Calculated properties

Q: What does r2SCAN+rVV10 give for CeCl2F6 (P-1)?
A: The net magnetization is 0.0 μ_B/atom.

Q: What does DFT-r2SCAN give for RbAuTe (Pmma)?
A: The net magnetization is 0.0 μ_B/atom.

Q: What does DFT-r2SCAN give for NaSrCoH₄ (I-4m2, tetragonal)?
A: The net magnetization is 0.0 μ_B/atom.

Q: What does DFT-r2SCAN give for Li₆Zr₄S₁₁ (P-1, triclinic)?
A: The net magnetization is 0.0 μ_B/atom.

Task: estimate the DFT-PBE result for Ca₄Cd₂In₂Te (I4/mmm, tetragonal).
Answer: net magnetization 0.0 μ_B/atom

Task: estimate the r2SCAN+U result for LiYMo₃O₈ (P3m1, trigonal).
Answer: net magnetization 0.0 μ_B/atom

Q: What does DFT-r2SCAN give for Na₅NbO₅ (C2/c, monoclinic)?
A: The net magnetization is 0.0 μ_B/atom.

Q: What does r2SCAN+rVV10 give for PtTaTe5 (Cmcm)?
A: The net magnetization is 0.0 μ_B/atom.

Q: What does r2SCAN+rVV10 give for MgTlSb (P4/nmm)?
A: The net magnetization is 0.0 μ_B/atom.

Q: What does DFT-r2SCAN give for Cd(IO₃)₂ (P3, trigonal)?
A: The net magnetization is 0.0 μ_B/atom.

Task: estimate the DFT-HSE06 result for Li₇NTe₂ (Fd-3m, cubic).
Answer: net magnetization 0.0 μ_B/atom

Task: estimate the DFT-r2SCAN result for rhombohedral CsGeI₃.
Answer: net magnetization 0.0 μ_B/atom

Q: What does DFT-r2SCAN give for Al2ReN4 (Fd-3m)?
A: The net magnetization is 0.1 μ_B/atom.

Task: estimate the BEEF-vdW result for Ti₂W (I4/mmm, tetragonal).
Answer: net magnetization 0.0 μ_B/atom

Q: What does DFT-r2SCAN give for CaSiF₆ (R-3m, rhombohedral)?
A: The net magnetization is 0.0 μ_B/atom.

Q: What does DFT-HSE06 give for Na₃BN₂ (I4/mmm, tetragonal)?
A: The net magnetization is 0.0 μ_B/atom.

Q: What does r2SCAN+rVV10 give for Ag3PO4 (Pmn21)?
A: The net magnetization is 0.0 μ_B/atom.

Q: What does r2SCAN+rVV10 give for Y₂RuRhI (P6₃mc, hexagonal)?
A: The net magnetization is 0.0 μ_B/atom.

Task: estimate the DFT-PBEsol result for Ba₂BiO₂(AsO₄) (Cmc2₁, orthorhombic).
Answer: net magnetization 0.0 μ_B/atom

Task: estimate the DFT-r2SCAN result for SrAg₂Tl (Pmma, orthorhombic).
Answer: net magnetization 0.0 μ_B/atom

Task: estimate the r2SCAN+rVV10 result for HfTaTl₅Te (P4/nmm, tetragonal).
Answer: net magnetization 0.0 μ_B/atom

Q: What does r2SCAN+rVV10 give for BiB₃SeS₅ (P2₁/c, monoclinic)?
A: The net magnetization is 0.0 μ_B/atom.

Task: estimate the DFT-r2SCAN result for Li₃IrAl₂ (P-3m1, trigonal).
Answer: net magnetization 0.0 μ_B/atom

Task: estimate the r2SCAN+rVV10 result for SbAs (Fm-3m).
Answer: net magnetization 0.0 μ_B/atom

Task: estimate the DFT-r2SCAN result for GeNbS₄ (Amm2, orthorhombic).
Answer: net magnetization 0.0 μ_B/atom

Q: What does r2SCAN+rVV10 give for CsInBr₃ (P2₁/c, monoclinic)?
A: The net magnetization is 0.0 μ_B/atom.

Task: estimate the DFT-r2SCAN result for hexagonal La(OH)3 (P63/m).
Answer: net magnetization 0.0 μ_B/atom

Q: What does DFT-r2SCAN give for Cs₃MgH₄F (I4/mcm, tetragonal)?
A: The net magnetization is 0.0 μ_B/atom.

Task: estimate the r2SCAN+rVV10 result for BaCa₂I₆ (P-31m, trigonal).
Answer: net magnetization 0.0 μ_B/atom

Q: What does r2SCAN+rVV10 give for Cs₂TlInCl₆ (P2₁/c, monoclinic)?
A: The net magnetization is 0.0 μ_B/atom.

Task: estimate the DFT-r2SCAN result for ThRu₂Ge₂ (I4/mmm, tetragonal).
Answer: net magnetization 0.0 μ_B/atom

Task: estimate the DFT-PBE result for HfCrAl₆ (Cmmm, orthorhombic).
Answer: net magnetization 0.1 μ_B/atom